Relaxed structures from a DFT study of Sn in place of Zn at the 180° domain wall on (21-30) in wurtzite ZnO

They can include metastable forms and reference structures, such as a clean host or a free molecule. Learned potentials proposed many of the starting structures, and made any amorphous part.

The defect with the wall at one place (O108SnZn107, charge +2), relaxed in r2SCAN+rVV10:
216
Lattice="10.3901 0 0 0 8.5351 0 -0.0003 3.0373 28.6637" pbc="T T T"
O 2.881 0.247 0.394
Zn 4.908 0.248 0.396
O 8.075 0.246 0.394
Zn 10.102 0.247 0.394
O 0.284 2.055 0.75
Zn 2.311 2.053 0.755
O 5.48 2.056 0.753
Zn 7.506 2.053 0.757
O 2.886 5.741 1.465
Zn 4.91 5.736 1.468
O 8.079 5.74 1.468
Zn 10.104 5.735 1.465
O 0.31 7.557 1.791
Zn 2.282 7.559 1.777
O 5.505 7.559 1.794
Zn 7.477 7.559 1.78
O 2.908 2.688 2.503
Zn 4.877 2.683 2.486
O 8.102 2.688 2.507
Zn 10.071 2.682 2.483
Zn 2.282 4.513 2.835
Zn 7.476 4.513 2.841
O 0.312 4.503 2.853
O 5.507 4.505 2.858
Zn 4.875 8.174 3.541
Zn 10.069 8.172 3.538
O 2.907 8.176 3.553
O 8.101 8.176 3.559
O 0.309 1.46 3.903
Zn 2.279 1.463 3.889
O 5.504 1.463 3.909
Zn 7.472 1.464 3.895
O 2.907 5.125 4.612
Zn 4.875 5.123 4.597
O 8.101 5.124 4.621
Zn 10.068 5.121 4.59
Zn 2.28 6.952 4.932
Zn 7.473 6.952 4.94
O 0.308 6.946 4.956
O 5.503 6.95 4.961
Zn 4.873 2.074 5.644
Zn 10.066 2.069 5.636
O 2.904 2.076 5.666
O 8.098 2.077 5.675
O 0.306 3.895 6.011
Zn 2.276 3.902 5.984
O 5.5 3.901 6.023
Zn 7.468 3.903 5.996
O 2.899 7.564 6.718
Zn 4.869 7.563 6.693
O 8.094 7.563 6.729
Zn 10.063 7.557 6.686
Zn 2.27 0.853 7.037
Zn 7.46 0.853 7.046
O 0.299 0.847 7.068
O 5.493 0.854 7.079
Zn 4.861 4.519 7.747
Zn 10.054 4.515 7.726
O 2.892 4.518 7.771
O 8.088 4.517 7.79
O 0.291 6.335 8.128
Zn 2.264 6.342 8.086
O 5.486 6.344 8.134
Zn 7.454 6.344 8.1
O 2.882 1.468 8.831
Zn 4.851 1.468 8.801
O 8.074 1.467 8.846
Zn 10.039 1.461 8.781
Zn 2.256 3.292 9.128
Zn 7.434 3.292 9.143
O 0.284 3.285 9.175
O 5.472 3.296 9.193
Zn 10.038 6.957 9.838
O 2.869 6.952 9.883
Zn 4.839 6.96 9.853
O 8.073 6.953 9.903
O 0.277 8.785 10.233
Zn 2.252 8.776 10.191
Zn 7.426 8.774 10.203
O 5.463 8.787 10.251
Zn 9.999 3.964 10.824
O 2.846 3.918 10.929
Zn 4.822 3.926 10.902
O 8.053 3.904 10.963
O 0.255 5.738 11.315
Zn 2.234 5.748 11.26
O 5.448 5.741 11.302
Zn 7.41 5.74 11.268
Zn 9.999 9.334 11.936
O 2.843 9.38 11.996
Zn 4.821 9.377 11.983
O 8.048 9.401 12.015
O 0.253 2.702 12.35
Zn 2.322 2.674 12.286
Zn 7.34 2.662 12.26
O 5.402 2.699 12.368
O 2.837 6.352 13.048
Zn 4.816 6.361 13.031
Zn 9.997 6.436 12.995
O 8.048 6.326 13.064
O 0.253 8.22 13.427
Zn 2.235 8.182 13.408
O 5.446 8.178 13.416
Zn 7.404 8.162 13.392
O 2.75 3.294 14.114
Zn 4.777 3.303 14.12
O 8.074 3.292 14.114
Sn 10.061 3.309 14.13
O 5.412 5.124 14.467
O 0.265 5.157 14.476
Zn 2.339 5.178 14.492
Zn 7.354 5.19 14.492
Zn 10.016 8.727 15.215
O 2.868 8.762 15.174
Zn 4.851 8.767 15.194
O 8.06 8.775 15.156
Zn 7.378 2.006 15.533
O 0.258 2.078 15.532
O 5.384 2.092 15.514
Zn 2.421 2.046 15.576
O 2.845 5.733 16.245
O 8.077 5.725 16.2
Zn 4.888 5.767 16.255
Zn 10.084 5.823 16.327
Zn 7.486 7.537 16.594
O 0.296 7.6 16.601
Zn 2.335 7.559 16.625
O 5.466 7.571 16.582
O 7.529 2.667 17.341
O 2.354 2.667 17.384
Zn 5.498 2.699 17.422
Zn 0.376 2.706 17.514
O 4.942 4.511 17.734
O 10.132 4.498 17.72
Zn 2.929 4.488 17.789
Zn 8.091 4.469 17.755
O 7.548 8.162 18.424
Zn 0.344 8.182 18.52
O 2.354 8.169 18.456
Zn 5.525 8.171 18.487
Zn 2.968 9.977 18.831
O 4.928 9.995 18.778
Zn 8.128 9.986 18.783
O 10.104 9.993 18.787
Zn 0.343 5.122 19.521
O 2.309 5.116 19.49
Zn 5.55 5.122 19.515
O 7.519 5.115 19.469
O 4.917 6.941 19.837
O 10.105 6.938 19.838
Zn 2.95 6.937 19.873
Zn 8.134 6.945 19.855
O 2.309 10.607 20.541
O 7.515 10.602 20.523
Zn 0.342 10.604 20.595
Zn 5.549 10.608 20.578
Zn 2.943 3.893 20.926
O 4.91 3.896 20.882
Zn 8.133 3.892 20.913
O 10.102 3.894 20.883
Zn 0.34 7.549 21.634
O 2.307 7.554 21.598
Zn 5.536 7.555 21.629
O 7.504 7.552 21.588
O 4.904 9.381 21.94
O 10.096 9.373 21.948
Zn 2.934 9.38 21.974
Zn 8.125 9.38 21.963
O 2.303 4.508 22.65
O 7.498 4.505 22.641
Zn 0.333 4.503 22.672
Zn 5.529 4.505 22.67
Zn 2.931 6.333 23.026
O 4.9 6.33 22.998
Zn 8.123 6.332 23.019
O 10.093 6.325 23.001
Zn 0.33 9.987 23.732
O 2.3 9.992 23.708
Zn 5.525 9.989 23.727
O 7.496 9.99 23.701
O 4.899 3.282 24.048
O 10.092 3.279 24.048
Zn 2.93 3.283 24.069
Zn 8.124 3.283 24.063
Zn 0.331 6.94 24.775
O 2.3 6.943 24.763
Zn 5.527 6.941 24.774
O 7.496 6.942 24.758
Zn 2.931 8.767 25.124
O 4.899 8.765 25.11
Zn 8.124 8.767 25.12
O 10.093 8.762 25.112
Zn 0.329 3.89 25.824
O 2.299 3.9 25.81
Zn 5.525 3.892 25.824
O 7.495 3.899 25.807
Zn 2.93 5.721 26.18
O 4.899 5.716 26.163
Zn 8.124 5.721 26.178
O 10.093 5.714 26.163
Zn 0.33 9.38 26.885
O 2.302 9.382 26.873
Zn 5.526 9.381 26.884
O 7.497 9.381 26.871
Zn 2.898 11.204 27.196
O 4.923 11.2 27.199
Zn 8.092 11.204 27.196
O 10.116 11.198 27.198
O 2.328 6.349 27.915
O 7.524 6.347 27.915
Zn 0.301 6.35 27.908
Zn 5.497 6.35 27.909
Zn 2.902 8.156 28.267
O 4.929 8.158 28.271
Zn 8.094 8.156 28.267
O 10.121 8.156 28.27

The defect with the wall at one place (O108SnZn107, charge +2), relaxed in r2SCAN+rVV10:
216
Lattice="10.3901 0 0 0 8.5351 0 -0.0003 3.0373 28.6637" pbc="T T T"
O 2.887 0.246 0.394
Zn 4.913 0.248 0.397
O 8.08 0.245 0.395
Zn 10.107 0.248 0.396
O 0.289 2.056 0.75
Zn 2.316 2.052 0.753
O 5.484 2.058 0.752
Zn 7.511 2.052 0.756
O 2.889 5.74 1.466
Zn 4.914 5.736 1.469
O 8.082 5.739 1.469
Zn 10.108 5.735 1.467
O 0.313 7.557 1.794
Zn 2.285 7.558 1.778
O 5.508 7.559 1.796
Zn 7.48 7.559 1.781
O 2.909 2.688 2.502
Zn 4.879 2.683 2.486
O 8.103 2.687 2.507
Zn 10.073 2.682 2.482
Zn 2.283 4.512 2.836
Zn 7.478 4.513 2.842
O 0.313 4.503 2.855
O 5.508 4.505 2.86
Zn 4.875 8.174 3.543
Zn 10.069 8.172 3.539
O 2.907 8.175 3.554
O 8.101 8.175 3.561
O 0.308 1.46 3.904
Zn 2.278 1.463 3.888
O 5.503 1.464 3.91
Zn 7.472 1.464 3.895
O 2.905 5.125 4.613
Zn 4.874 5.123 4.599
O 8.098 5.124 4.623
Zn 10.066 5.121 4.591
Zn 2.277 6.952 4.934
Zn 7.471 6.953 4.942
O 0.305 6.946 4.959
O 5.501 6.95 4.963
Zn 4.87 2.075 5.644
Zn 10.063 2.07 5.635
O 2.9 2.077 5.665
O 8.094 2.078 5.676
O 0.301 3.895 6.014
Zn 2.272 3.902 5.985
O 5.496 3.901 6.026
Zn 7.463 3.904 5.999
O 2.893 7.564 6.72
Zn 4.863 7.563 6.695
O 8.088 7.564 6.732
Zn 10.057 7.558 6.687
Zn 2.264 0.854 7.035
Zn 7.455 0.854 7.046
O 0.293 0.848 7.068
O 5.487 0.855 7.078
Zn 4.854 4.519 7.748
Zn 10.047 4.515 7.727
O 2.885 4.518 7.773
O 8.08 4.517 7.794
O 0.284 6.335 8.13
Zn 2.256 6.342 8.087
O 5.479 6.344 8.136
Zn 7.446 6.345 8.103
O 2.873 1.47 8.828
Zn 4.843 1.47 8.8
O 8.065 1.47 8.846
Zn 10.03 1.463 8.779
Zn 2.247 3.294 9.129
Zn 7.425 3.294 9.148
O 0.274 3.286 9.177
O 5.462 3.297 9.196
Zn 10.028 6.957 9.839
O 2.858 6.952 9.884
Zn 4.829 6.959 9.856
O 8.062 6.953 9.906
O 0.266 8.785 10.229
Zn 2.24 8.777 10.185
O 5.452 8.787 10.247
Zn 7.415 8.775 10.201
Zn 9.985 3.966 10.823
O 2.835 3.92 10.93
Zn 4.811 3.928 10.906
O 8.039 3.906 10.97
O 0.242 5.739 11.318
Zn 2.221 5.748 11.261
O 5.436 5.743 11.306
Zn 7.398 5.744 11.274
Zn 9.983 9.335 11.929
O 2.829 9.383 11.988
Zn 4.807 9.378 11.976
O 8.034 9.404 12.011
O 0.24 2.7 12.349
Zn 2.309 2.677 12.288
Zn 7.325 2.664 12.27
O 5.386 2.698 12.371
O 2.821 6.353 13.05
Zn 4.802 6.359 13.039
Zn 9.985 6.435 13.002
O 8.034 6.336 13.071
O 0.238 8.225 13.422
Zn 2.22 8.185 13.396
O 5.429 8.181 13.411
Zn 7.388 8.176 13.394
O 2.731 3.29 14.116
Zn 4.756 3.301 14.119
O 8.055 3.291 14.118
Sn 10.038 3.316 14.121
O 5.393 5.121 14.47
O 0.245 5.158 14.479
Zn 2.317 5.174 14.486
Zn 7.331 5.187 14.48
Zn 9.994 8.716 15.207
O 2.848 8.769 15.16
Zn 4.828 8.769 15.183
O 8.043 8.79 15.156
O 0.261 2.085 15.534
O 5.411 2.092 15.519
Zn 2.329 2.042 15.588
Zn 7.35 2.023 15.611
O 2.87 5.727 16.244
O 8.069 5.711 16.209
Zn 4.849 5.747 16.288
Zn 10.016 5.802 16.374
Zn 7.462 7.543 16.567
O 0.282 7.587 16.586
Zn 2.32 7.559 16.597
O 5.448 7.569 16.567
O 2.846 2.681 17.305
Zn 4.885 2.717 17.321
O 8.086 2.684 17.258
Zn 10.097 2.733 17.408
O 0.293 4.528 17.633
O 5.469 4.519 17.64
Zn 2.33 4.505 17.677
Zn 7.488 4.488 17.654
O 7.547 8.15 18.404
O 2.361 8.157 18.434
Zn 0.35 8.179 18.499
Zn 5.518 8.175 18.465
O 4.954 9.989 18.786
Zn 8.104 9.95 18.822
O 10.136 9.977 18.808
Zn 2.936 9.957 18.851
O 2.356 5.119 19.504
Zn 5.533 5.126 19.546
O 7.554 5.113 19.481
Zn 0.348 5.13 19.564
O 4.932 6.946 19.828
Zn 8.145 6.937 19.841
O 10.118 6.942 19.83
Zn 2.965 6.937 19.862
O 7.523 10.602 20.531
Zn 0.36 10.601 20.589
O 2.325 10.603 20.551
Zn 5.554 10.603 20.567
Zn 2.959 3.892 20.921
O 4.925 3.89 20.888
Zn 8.145 3.894 20.906
O 10.116 3.887 20.888
Zn 0.354 7.555 21.628
O 2.322 7.556 21.589
Zn 5.554 7.558 21.623
O 7.521 7.554 21.577
O 4.92 9.381 21.942
Zn 2.952 9.375 21.983
Zn 8.141 9.377 21.971
O 10.11 9.375 21.951
O 2.317 4.505 22.649
O 7.515 4.503 22.641
Zn 0.35 4.501 22.679
Zn 5.547 4.504 22.676
Zn 2.945 6.332 23.017
O 4.915 6.33 22.99
Zn 8.137 6.332 23.011
O 10.108 6.326 22.993
Zn 0.343 9.986 23.734
O 2.314 9.991 23.712
Zn 5.539 9.989 23.728
O 7.509 9.99 23.704
O 4.912 3.281 24.05
Zn 2.943 3.283 24.069
Zn 8.137 3.283 24.064
O 10.105 3.279 24.051
Zn 0.344 6.939 24.77
O 2.313 6.941 24.756
Zn 5.539 6.941 24.768
O 7.508 6.94 24.751
Zn 2.943 8.764 25.126
O 4.911 8.763 25.11
Zn 8.136 8.764 25.122
O 10.104 8.761 25.113
Zn 0.34 3.89 25.827
O 2.31 3.899 25.81
Zn 5.535 3.891 25.826
O 7.506 3.898 25.807
Zn 2.94 5.721 26.177
O 4.91 5.717 26.159
Zn 8.134 5.722 26.175
O 10.104 5.715 26.16
Zn 0.339 9.379 26.886
O 2.311 9.38 26.873
Zn 5.535 9.38 26.885
O 7.506 9.379 26.871
Zn 2.907 11.202 27.196
O 4.932 11.199 27.2
Zn 8.101 11.203 27.196
O 10.125 11.198 27.2
O 2.336 6.347 27.912
O 7.532 6.345 27.912
Zn 0.309 6.351 27.906
Zn 5.505 6.351 27.907
Zn 2.909 8.154 28.268
O 4.936 8.158 28.273
Zn 8.101 8.154 28.269
O 10.128 8.156 28.272
